Calculated properties

| Formula | Symmetry | System | Method | Remark | Result |
|---|---|---|---|---|---|
| intermetallic Nb$_{6}$InPb | Pm$\bar{3}$ | - | rev-vdW-DF2 | - | mean density of states in a window of roughly ±0.4 eV centred on E$_{F}$ 1.290 states/eV per atom; highest Γ-point phonon frequency of the simulation cell 192.2 cm⁻¹ |
| hafnium niobium nitride Hf$_{4}$NbN$_{5}$ | R$\bar{3}$m | - | PBEsol | - | ΔH$_{f}$ -1.81 eV per atom |
| ScCuS2 | P3m1 | (11-20) surface, 3.7 Å film | PBEsol | - | surface energy γ 0.58 J m-2 |
| Mo$_{4}$SeTe$_{7}$ | P3m1 | neutral Mo antisite on the Te site (site 5 of 7), 36-atom host supercell | r2SCAN | doubtful: the moment doesn't fit the electron count, so bands are partly filled on this k-mesh | M$_{tot}$ per cell 0.617 μ_B; largest on-site spin moment 0.392 μ_B |
| α-quartz GeO2 | P3121 | neutral Cu interstitial, 27-atom cell, Ge-rich | MACE-MPA-0 (machine-learned potential) | - | defect formation energy 1.56 eV |
| Hg3Al2S6 | R3 | Mg substituting for Al (site 1 of 2), 1 in 6 | r2SCAN | - | theoretical largest eigenvalue gap in the neighborhood of the Fermi level 1.509 eV; theoretical energy of the lowest unoccupied state relative to the highest occupied state 0.000 eV |
| Janus SnSSe | - | 2D slab, 4-layer-thick film | HSE06 | - | theoretical minimum direct band gap 1.526 eV |
| tin silicide SnSi$_{3}$ | R3m | (11$\bar{2}$0) slab, H-passivated thin film, t = 12.2 Å | r2SCAN | - | CBM depth below vacuum 3.56 eV |
| GeSi$_{4}$ | C2/m | - | PBEsol | doubtful: it includes the strain energy of another functional's geometry | ΔH$_{f}$ 0.01 eV per atom |
| tetragonal LaOBiS$_{2}$ | - | 2D slab, 1L | HSE06@PBE | - | E$_{vac}$ − E$_{VBM}$ 5.41 eV |
| cerium iron silicide CeFeSi | P4/nmm | (100) slab, 6.0 Å slab | PBEsol | - | largest on-site spin moment 0.000 μ_B |
| YAlO3 | R-3c | (11-20) surface, 7.9 Å film | PBEsol | - | CBM depth below vacuum 2.54 eV |